Computed values

Ca3Sc2Ti3O12 [Ia-3d] was studied in r2SCAN meta-GGA, where its energy relative to competing phases equals 2 meV per atom.